First-principles data

Q: What does LDA give for Au1 In1 Te2 [I4/mcm]?
A: The density of states N(E) averaged over approximately EF ± 0.4 eV is 0.578 states/eV per atom.

Task: estimate the LDA result for TaW5CN5 [P3m1] (on the lattice of TaNb5CN5).
Answer: density of states N(E) averaged over approximately EF ± 0.4 eV 0.527 states/eV per atom

Task: estimate the PW91 result for Bi7 Pt4 Sb1 [R3] (+5.4% [11̄00]/[112̄0] shear strain).
Answer: density of states N(E) averaged over approximately EF ± 0.4 eV 0.394 states/eV per atom

Task: estimate the GGA-PBE result for Ge1 Pt8 Si3 [P2/m] ((001) plane strained biaxially by -0.5%).
Answer: density of states N(E) averaged over approximately EF ± 0.4 eV 0.269 states/eV per atom, elastic strain energy 0.898 meV atom⁻¹ and mean biaxial stress (tension positive) -1.697 GPa

Q: What does AM05 give for Hf1 N2 W1 [P3̄m1]?
A: The density of states N(E) averaged over approximately EF ± 0.4 eV is 0.264 states/eV per atom and the ΔE relative to the C2/m configuration is 36.25 meV atom⁻¹.

Q: What does GGA-PBE give for Fe1 Ni2 Pt3 [Pmmm] ((001) plane strained biaxially by +0.5%)?
A: The density of states N(E) averaged over approximately EF ± 0.4 eV is 1.224 states/eV per atom, the spin polarisation of the electronic states near the Fermi level is -42.00 %, the largest on-site spin moment is 3.016 μ_B, the elastic strain energy is 0.792 meV atom⁻¹ and the mean biaxial stress (tension positive) is 1.887 GPa.

Q: What does LDA (VWN) give for Co9 Nb1 Ti2 [Cmmm]?
A: The density of states N(E) averaged over approximately EF ± 0.4 eV is 1.354 states/eV per atom.

Task: estimate the GFN1-xTB (tight binding) result for TiMo2ReS8 [Pmm2] (+0.5% biaxial strain in the (010) plane).
Answer: density of states N(E) averaged over approximately EF ± 0.4 eV 0.579 states/eV per atom

Task: estimate the GGA-PBE result for C1 Hf1 N1 Ta1 [Pmm2].
Answer: density of states N(E) averaged over approximately EF ± 0.4 eV 0.614 states/eV per atom

Task: estimate the GGA-PBE result for Mg1 Zn1 [P6₃/mmc] (under uniaxial strain of +2.4% in the [0001] direction, other dimensions fixed).
Answer: density of states N(E) averaged over approximately EF ± 0.4 eV 0.343 states/eV per atom and tension-positive uniaxial stress 1.383 GPa

Q: What does PBE+D3(BJ) give for Ca2Cu [Pnma] (+3.6% uniaxial strain along [100], other dimensions held)?
A: The density of states N(E) averaged over approximately EF ± 0.4 eV is 0.787 states/eV per atom, the elastic strain energy is 4.342 meV atom⁻¹ and the tension-positive uniaxial stress is 1.177 GPa.

Q: What does WC give for V₅B₂Si T2 phase?
A: The density of states N(E) averaged over approximately EF ± 0.4 eV is 0.476 states/eV per atom.